First-principles data

## the gas-phase protolysis Ga(C2H5)(NH2)2 + NH3 → Ga(NH2)3 + C2H6
PBE0-D3(BJ)//ωB97X-D3(BJ) results
reaction enthalpy at 298 K: -42.3 kJ/mol

## SiHCl3 on Si-terminated tetragonal WSi2(112) with 6.4 preadsorbed Br atoms per nm², supercell area of 1.24 nm²
rev-vdW-DF2 results
remark: this method missed its lab check on clean surfaces; the surface itself rearranges; the layer has a lower arrangement that the search missed
adsorption energy (negative if bound): -0.36 eV
change in adsorption energy from the clean surface (positive if weaker): 0.04 eV

## amorphous indium gallium zinc oxide with an atomic ratio of In:Ga:Zn = 1:3:6, O atom (neighbours Zn at 1.86 Å (which has 3 O), Ga at 1.86 Å (4 O), Zn at 1.95 Å (4 O); 2.97 Å from the defect) at an O vacancy holding one H (charge +1; as H on metal; the missing O was bonded to 4 Zn; nearest metals Zn at 1.8 Å, Zn at 2.1 Å, Zn at 2.7 Å, Zn at 2.8 Å and Ga at 3.5 Å)
r²SCAN results
remark: such values missed their lab check; a learned potential made the glass
quadrupole coupling C_Q of ¹⁷O: 4.23 MHz
field-gradient asymmetry η: 0.10

## 2H-MoS2 [P63/mmc], N on S's site next to Nb on Mo's site, 2H polytype, at the measured lattice, charge -1, Cs symmetry
r²SCAN results
mean distance from N to 2 Mo neighbours (for the defect's N): 2.003 Å
net spin moment: 1 μB

## indium zinc oxide (amorphous, 2 In per 1 Zn), O atom (bonded to 3 In; 3.64 Å from the defect) at interstitial H (charge +1; as a hydroxyl; nearest metals Zn at 2.4 Å, In at 2.6 Å, In at 2.8 Å, In at 2.9 Å and In at 3.0 Å)
r²SCAN results
remark: such values missed their lab check; a learned potential made the glass; the structure isn't a minimum in HSE06
quadrupole coupling C_Q of ¹⁷O: 5.67 MHz
field-gradient asymmetry η: 0.38

## Rh [Fm-3m], cleavage through a sheet of Os on Rh sites in the (111) plane, 4.0 Os per nm² or 1 per 4 primitive cells of the plane, neutral cell, cut between atomic planes 2.19 Å apart
r²SCAN results
remark: not checked against measurements; r2SCAN probably overstates the clean faces' magnetism
change in the rigid work of separation per Os atom (from the pure crystal's): 0.49 eV
peak traction (in rigid separation): 37.2 GPa
relative change in the peak traction (from the pure crystal's): 7.8 %

## zinc-blende ZnS [F-43m], Ag on Zn's site next to Al on Zn's site, in its lowest form at each charge
r²SCAN results
remark: not checked against measurements
relaxation volume (charge 0): 7.9 Å³
slope of the formation energy with tensile biaxial strain in the (001) plane (charge 0, minimum over orientations): -35 meV/%
slope of the formation energy with tensile biaxial strain in the (001) plane (charge 0, maximum over orientations): -29 meV/%
slope of the formation energy with tensile strain under uniaxial stress along [110] (charge 0, minimum over orientations): -19 meV/%
slope of the formation energy with tensile strain under uniaxial stress along [110] (charge 0, maximum over orientations): -14 meV/%

## elementary step *C2H5 → *C2H4 + *H on tetragonal-phase MoSi2(110) with mixed Mo/Si termination
rev-vdW-DF2 results
remark: this method missed its lab check
activation barrier from the adsorbed reactant: 0.56 eV